{"formula": "amorphous SiO2 with a surface OH concentration of 4.1 per nm²", "case": "reaction O-H* + O-VOCl2* → (O)2VOCl* + HCl (later ligand exchange; following O-H* + VOCl3 → O-VOCl2* + HCl; the grafted V is bonded to one O of the surface), cell cross-section 1.45 nm² parallel to the surface", "xc": "ωB97M-V//r2SCAN+rVV10", "remark": "r2SCAN+rVV10 missed its lab check on barriers; one patch of a glass that a learned potential made", "Ea (relative to the path's starting point) [eV]": 0.83, "reverse reaction barrier relative to the adsorbed product state [eV]": 0.44, "overall activation energy, largest rise from any state to a later one, with desorption included [eV]": 0.83}
{"formula": "niobium adatom on copper (110)", "xc": "transition-state theory on RPBE with r2SCAN+rVV10's prefactor", "remark": "the same calculation in r2SCAN+rVV10 missed its lab check on barriers; the adatom is metastable, as it's lower once it enters or rearranges the surface; functionals disagree on its spin", "per-path rate constant for hopping in the lowest-barrier direction at 25 °C [s⁻¹]": 6.3e+09, "per-path rate constant for hopping in the lowest-barrier direction at 100 °C [s⁻¹]": 2e+10, "per-path rate constant for hopping in the lowest-barrier direction at 250 °C [s⁻¹]": 7.4e+10}
{"formula": "bismuth adatom on iridium (111)", "case": "no reaction with the surface", "xc": "RPBE", "remark": "the same calculation in r2SCAN+rVV10 missed its lab check", "adatom adsorption energy vs. free atom, sign chosen so that positive means bound [eV]": 3.64}
{"formula": "OsAl", "sg": "Pm-3m", "case": "substitutional Sn impurity at the Os site (Sn_Os)", "xc": "PBEsol on r2SCAN geometries", "remark": "not checked against measurements", "heat of solution of tin (references: bulk Sn and bulk Os) [eV]": 1.23}
{"formula": "amorphous In-Ga-Zn oxide (In:Ga:Zn = 1:1:4)", "case": "O atom (bonded to 1 In, 1 Ga and 2 Zn at 1.87 to 2.52 Å), defect-free, quenched sample 6", "xc": "LAK on r2SCAN geometries", "remark": "such values missed their lab check; a learned potential made the glass", "NQCC C_Q for ¹⁷O [MHz]": 1.30}
{"formula": "AsH3 adsorption on fluorinated bixbyite In2O3(111), bridging F coverage 3.4 nm⁻²", "case": "coverage 0.56 per nm², reacted: split into AsH2 (on O) and H (on O), 1 As-H bond opened", "xc": "RPBE-D3//r2SCAN+rVV10", "remark": "not checked against measurements; electrons probably enter the slab's conduction band, so it's sensitive to the cell and method; other products may be lower", "reactive chemisorption energy, gas-phase reference (negative = exothermic) [eV]": -0.77}
{"formula": "H-covered InN(0001)-(2×2) surface with N adatoms", "case": "reaction Zn(C2H5)2(g) + H* → ZnC2H5* + C2H6(g) (exchange with a surface group; the molecule's C atom bonds to the surface group's H atom, and the rest of the molecule stays on the surface) at a surface N adatom, cell cross-section 1.30 nm² parallel to the surface", "xc": "RPBE//r2SCAN+rVV10", "remark": "not checked against measurements", "adsorption energy prior to reaction, negative for binding [eV]": 0.46, "reaction energy after desorption of the gaseous product, relative to the separated reactants [eV]": -0.72, "reaction energy from separated reactants to adsorbed products, before desorption [eV]": -0.51, "E_des of the gaseous product [eV]": -0.22}
{"formula": "amorphous 2:3:1 indium-gallium-zinc oxide", "case": "In atom (neighbours O at 2.02, 2.04, 2.07, 2.18 and 2.40 Å; nearest metal Ga at 2.90 Å; 2.54 Å from the defect) at an O vacancy (charge +2; the missing O was bonded to 1 In and 2 Ga; nearest metals Ga at 2.4 Å, In at 2.5 Å, Ga at 3.4 Å, In at 3.4 Å and Ga at 3.4 Å)", "xc": "HSE06 ΔSCF on r2SCAN geometries", "remark": "not checked against measurements; a learned potential made the glass; includes a lasting rearrangement of the glass; without the cell's charged background, about 0.2 eV higher per unit of positive charge", "In 3d BE shift vs. mean In BE of the defect-free film [eV]": 0.37}